the reaction MoBr2* → MoBr* + Br* on Mo(321); harmonic transition-state theory on r²SCAN+rVV10//rev-vdW-DF2 (remark: the same calculation in rev-vdW-DF2 missed its lab check on barriers); decadic logarithm of the forward rate coefficient in s⁻¹ at 200 °C: 12.0; decadic logarithm of the forward rate coefficient in s⁻¹ at 300 °C: 12.1; decadic logarithm of the forward rate coefficient in s⁻¹ at 400 °C: 12.1; common logarithm of the rate constant of the back reaction in s⁻¹ per site, at 300 °C and unit coverages: 9.0
cyclo[C(CCH2)CHCH(O)CHCH]_ad + O_ad → cyclo[C(CCH)CHCH(O)CHCH]_ad + OH_ad on the (10-11) surface of Ru; harmonic transition-state theory on optB88-vdW//rev-vdW-DF2 (remark: the same calculation in rev-vdW-DF2 missed its lab check on barriers); log10 of the forward reaction rate per site in s⁻¹ at unit coverages and 200 °C: -1.1; log10 of the forward reaction rate per site in s⁻¹ at unit coverages and 300 °C: 1.3; log10 of the forward reaction rate per site in s⁻¹ at unit coverages and 400 °C: 3.0; common logarithm of the rate constant of the back reaction in s⁻¹ per site, at 300 °C and unit coverages: 3.3